Computed values

monoclinic Sr2Cu4Zn5 (C2/m) by r2SCAN meta-GGA → d_NN(Cu–Cu) 2.38 angstrom, distance between the nearest copper and zinc atoms 2.45 angstrom, distance between the nearest strontium and copper atoms 3.10 angstrom
rhombohedral C6H12PON3 (R3m) by r2SCAN+rVV10 → distance between the nearest carbon and hydrogen atoms 1.09 angstrom, distance between the nearest carbon and nitrogen atoms 1.47 angstrom, distance between the nearest phosphorus and oxygen atoms 1.50 angstrom